Computed values

| Compound | Symmetry | System | Theory | Calculated min. direct gap [eV] |
|---|---|---|---|---|
| AgScP2O7 | I-4m2 | at 2.5 GPa | r²SCAN+D3(BJ)-ATM | 1.045 |
| Ga₄Al₂SbPAs₄ | C2 | +1% biaxial strain in the (001) plane | LDA | 0.414 |
| Ge₃Si₅ | P3m1 | - | HSE06 | 1.034 |
| 3R-MoSSe | R3m | -1% biaxial strain in the (0001) plane | HSE06@PBE | 2.276 |